gas-phase dissociative ionization e⁻ + SnCl2(py) → SnCl2 + pyridine⁺ + 2 e⁻, py: pyridine
functional: ωB97M-V//ωB97X-D3(BJ)
remark: not checked against measurements
minimum energy thermochemically required for the reaction at 0 K: 10.13 eV

amorphous-phase InGaZnO₄, Zn atom (bonded to 4 O; 3.72 Å from the defect) at an O vacancy holding one H (charge +1; as H on metal; the missing O was bonded to 2 In and 2 Zn; nearest metals In at 2.0 Å, Zn at 2.2 Å, Zn at 2.2 Å, In at 2.6 Å and Zn at 3.2 Å)
functional: DFT (r2SCAN)
remark: not checked against measurements; a learned potential made the glass; without the cell's charged background, about 0.2 eV higher per unit of positive charge; with the core hole its sign may differ
initial-state contribution to the Zn 1s binding energy shift from the average over Zn atoms in the defect-free film: 0.15 eV
initial-state Zn 1s core-level shift (CLS) from the same atom's binding energy in the pristine structure: 0.10 eV

N on O's site in amorphous In-Zn oxide (In:Zn = 1:3), at an O site originally bonded to Zn at 1.92 Å, Zn at 2.15 Å, In at 2.17 Å, In at 2.43 Å, Fermi level at the conduction band minimum, against ½N2 and ½O2
functional: HISS
remark: a learned potential made the glass; not checked against measurements, and a related check on crystals missed; a single hole may be bound too weakly; one site in one model; includes a lasting rearrangement of the glass
defect formation energy, q = 0: 5.21 eV

Cu₃AsS₄ (P4̄3m), r2SCAN-relaxed structure
functional: LAK
product of bulk resistivity and electron mean free path, ρ₀λ, for constant mean free path: 48.4 ×10⁻¹⁶ Ω m²

Al(C₂H₅)₃F* dissociation to Al(C₂H₅)₃* + F* on the (110) face of the γ phase of TiAl, Al-terminated
functional: optB88-vdW//rev-vdW-DF2
remark: the same calculation in rev-vdW-DF2 missed its lab check; the surface itself rearranges; DFT didn't follow the whole path
activation barrier relative to the adsorbed reactant: 0.92 eV

bilayer-stepped 4H-SiC(0001̄), otherwise H-saturated, reaction SiH2Cl* + H* → SiH2* + HCl(g) (elimination from an adsorbed fragment; the group's Cl leaves with the other site's H, and its Si atom bonds to that site) at two neighbouring atoms of a step's edge (Si-SiH2Cl and Si-H), cell cross-section 2.62 nm² parallel to the surface
functional: RPBE//r2SCAN+rVV10
remark: not checked against measurements
activation barrier: 2.48 eV
reverse activation energy from the adsorbed products: 0.58 eV

amorphous GaZnO_x (Ga/Zn = 1/5), O atom (bonded to 1 Ga and 3 Zn; 2.80 Å from the defect) at interstitial H (charge -1; as a hydroxyl; nearest metals Zn at 2.3 Å, Zn at 2.4 Å, Ga at 2.5 Å, Zn at 2.5 Å and Zn at 2.6 Å)
functional: DFT (r2SCAN)
remark: not checked against measurements; a learned potential made the glass; it may ionize in a larger cell; metals trap two of the electrons, and in HSE06 such forms are almost never as stable as charge +1; includes a lasting rearrangement of the glass; without the cell's charged background, about 0.2 eV higher per unit of positive charge; with the core hole its sign may differ
initial-state contribution to the O 1s binding energy shift from the average over O atoms in the defect-free film: 0.66 eV
initial-state O 1s core-level shift (CLS) from the same atom's binding energy in the pristine structure: 0.11 eV

the reaction CH3NC(CH3)O* → CH3C(O)NCH2* + H* on Ru(10-15)
functional: harmonic transition-state theory on optB88-vdW//rev-vdW-DF2
remark: the same calculation in rev-vdW-DF2 missed its lab check on barriers
200 °C forward rate constant, log10(k/s⁻¹): 5.1
300 °C forward rate constant, log10(k/s⁻¹): 6.4
400 °C forward rate constant, log10(k/s⁻¹): 7.3
base-10 logarithm of the per-site reverse rate constant in s⁻¹ at 300 °C and unit coverages: 5.5

bare Si(001)-2×1, band of the Ge-P stretch of PH2 bonded to Ge (one mode per cell) at the reacting site after the step PH3(g) → PH2* + H* (at the two atoms of one dimer (bare Ge and bare Ge)), cell covering 2.4 square nanometres
functional: rev-vdW-DF2
remark: not checked against measurements; the product may have lower forms
infrared band strength per cell for out-of-plane polarisation: 0.8 km/mol

amorphous InZnO_x (In/Zn = 2/1), In atom (bonded to 6 O at 2.10 to 2.30 Å), no defects, quench #1
functional: LAK on r2SCAN geometries
remark: such values missed their lab check, which had only other elements; a learned potential made the glass
¹¹⁵In nuclear quadrupole coupling constant (C_Q): -180 MHz

m-HfO₂, arsenic substituting for hafnium, charge state -1, free-carrier scattering neglected, defect concentration 1 × 10²⁰ cm⁻³, directionally averaged
functional: r2SCAN + T-matrix and Boltzmann transport
remark: this method missed its lab check on dopants that give free carriers; the defect's scattering is probably a little low; the host's anharmonic force constants fit less well than usual
lattice contribution to thermal conductivity at 300 K including boundary scattering with Lb = 20 nm: 4.92 W/(m·K)
lattice contribution to thermal conductivity at 300 K including boundary scattering with Lb = 100 nm: 7.53 W/(m·K)
lattice contribution to thermal conductivity at 300 K including boundary scattering with Lb = 1000 nm: 10.4 W/(m·K)

As_Ir in IrAl(110) (Al/Ir-terminated, site depth 4.4 Å)
functional: r2SCAN+rVV10 on rescaled rev-vdW-DF2 geometries
remark: the same calculation in rev-vdW-DF2 missed its lab check on pure metals
formation energy of substitutional As at the Ir site relative to AsH₃(g) − 3/2 H₂(g) and Ir(s): 3.38 eV

SiH₄ adsorption on diamond(100)-(2 × 1) with both dimer atoms each bearing one H, undissociated, 0.99 molecules/nm²
functional: HSE06-D3//r2SCAN+rVV10
remark: not checked against measurements
adsorption energy, defined as E(adsorbate/surface) − E(surface) − E(free adsorbate): -0.21 eV

enol-form Hacac on the clean Pd(111) surface, undissociated, 0.95 molecules/nm²
functional: rev-vdW-DF2
shortest C-Pd bond length between adsorbate and surface: 2.22 angstrom

PF₃/RhSi(011) adlayer system with Si termination (MnP-type, b < a < c), 1.58 nm² of surface per periodic cell
functional: rev-vdW-DF2
remark: not checked against measurements
integral adsorption energy per adsorbate at 4.4 nm⁻² (negative if bound): -1.05 eV
integral adsorption energy per adsorbate at 5.1 nm⁻² (negative if bound): -1.01 eV

HI adsorbate on the mixed molybdenum/nitrogen termination of beta-Mo₂N(001)
functional: r2SCAN+rVV10//rev-vdW-DF2
remark: the same calculation in rev-vdW-DF2 missed its lab check
energy of adsorption (negative = exothermic): -0.87 eV

wurtzite CdS, antimony substituting for sulfur
functional: DD-RSH-CAM
remark: this method missed its lab check on levels
luminescence band width at 300 K for capture of an electron by the defect with charge 0: 0.39 eV

amorphous SiO₂ after drying, with 1.4 free OH/nm² and exposed, strained Si centers, I atom (bonded to Hf; one of 4 alike) of intact adsorbed HfI4, surface concentration Γ = 0.69 nm⁻²
functional: HSE06 ΔSCF on r2SCAN+rVV10 geometries
remark: not checked against measurements; one small patch, and a learned potential made the glass; the surface is metastable, as it has a lower form; at best metastable, as a reacted form is lower
EB(I 3d5/2) − EB(I 3d5/2, I bonded to Hf in HfI₄ gas): -1.16 eV

Si-terminated TiSi(210) (lattice constants b < c < a) with adsorbed SiH₄
functional: detailed balance with unit sticking on rev-vdW-DF2
remark: this method missed its lab check on binding energies
common logarithm of the desorption rate coefficient k_des in s⁻¹ at 200 °C: 4.7
common logarithm of the desorption rate coefficient k_des in s⁻¹ at 300 °C: 6.7
common logarithm of the desorption rate coefficient k_des in s⁻¹ at 400 °C: 8.1

aqueous equilibrium [MoO3(H3SiO4)]⁻ + H4SiO4 ⇌ [MoO2(H3SiO4)2(OH)]⁻, ligand, in any protonation state: silicate
functional: ωB97M-V/SMD//B3LYP-D4 with 12 explicit outer waters plus a DLPNO-CCSD(T) correction found without them
remark: not checked against measurements, and ωB97M-V/SMD's mean absolute error on binding constants is 1.8 log units
decadic logarithm of Keq at 25 °C: -5.0

wz-AlN containing Mg and Zr at overall cation-site fractions of 12.5% and 12.5%, with the dopants arranged in unbroken columns along [0001], supercell of Al₃₆Mg₆Zr₆N₄₈, σij = 0 for all components
functional: r2SCAN+rVV10
mean basal-plane Born effective charge of N (⊥ c): -2.65 e
mean Born dynamical charge of N along [0001] or [001] (c axis): -2.82 e

ZrB₂ (zirconium boride) (P6/mmm), V_Zr–H complex, hydrogen with 1 B in its first coordination shell
functional: DFT (r2SCAN)
remark: rough, from a coarse k-mesh
relaxation volume: -3.2 Å3

decomposition of adsorbed CCHCHC(C)CHC to adsorbed CCHCHCCHC and adsorbed atomic carbon on the Rh(111) surface
functional: harmonic transition-state theory on r2SCAN+rVV10//rev-vdW-DF2
remark: the same calculation in rev-vdW-DF2 missed its lab check on barriers; the saddle has no imaginary mode on a rigid slab; the barrier may be too low, as DFT didn't follow the whole path; the slab's lower magnetic state isn't used
200 °C forward rate constant, log10(k/s⁻¹): 0.7
300 °C forward rate constant, log10(k/s⁻¹): 2.8
400 °C forward rate constant, log10(k/s⁻¹): 4.4
base-10 logarithm of the per-site reverse rate constant in s⁻¹ at 300 °C and unit coverages: 2.4

GaAs (gallium arsenide), carbon substituting for arsenic, q = -1, defect density 1×10²⁰ cm⁻³, RTA at 300 K, without phonon-carrier scattering
functional: r2SCAN + T-matrix and Boltzmann transport
remark: this method missed its lab check on dopants that give free carriers; the defect's scattering is probably a little low
frequency below which phonons carry 50% of the heat: 1.5 THz
cutoff phonon mean free path for 50% accumulation of κ_lat: 280 nm